Simulation summary

We ran transition-state theory on rev-vdW-DF2//r²SCAN+rVV10 on the reaction O-[C4H12NSi]* + HfI4 → O-HfI3* + [C4H12NSi]I at a full inhibitor layer of bis(dimethylamino)dimethylsilane (bound by SiMe2(NMe2)2 + H* → SiC4H12N* + C2H7N; 2.1 per nm²), less one molecule per cell, on amorphous SiO2 with 4.1 OH/nm² (1.45 nm² cell, gas at 10 Pa) (remark: not checked against measurements; one patch of a glass that a learned potential made; the reference layer relaxed to a lower form; the slab has a lower form; with estimated vibrations) and found that its log10 of the net rate per site in s⁻¹, ignoring competing reactions (150 °C) is -13.8, its log10 of the net rate per site in s⁻¹, ignoring competing reactions (250 °C) is -11.5 and its log10 of the net rate per site in s⁻¹, ignoring competing reactions (350 °C) is -9.9.